First-principles data

At the DD-r2SCANH with spin-orbit coupling level, Rb2ZnHfO4 (I-4) shows a lowest direct band-to-band transition energy minus band gap in DD-r2SCANH of 0.30 eV.
According to DD-r2SCANH with spin-orbit coupling, BiBr3 (C2/m) has a lowest direct band-to-band transition energy minus band gap in DD-r2SCANH of 0.00 eV.
At the DD-r2SCANH with spin-orbit coupling level, metaarsenious acid (#35) shows a lowest direct band-to-band transition energy minus band gap in DD-r2SCANH of 0.04 eV.
According to DD-r2SCANH with spin-orbit coupling, lithium zinc orthosilicate (#7) has a lowest direct band-to-band transition energy minus band gap in DD-r2SCANH of 0.15 eV.
According to DD-r2SCANH with spin-orbit coupling, Ca3Be4Zn2As6 (#164) has a lowest direct band-to-band transition energy minus band gap in DD-r2SCANH of 0.98 eV.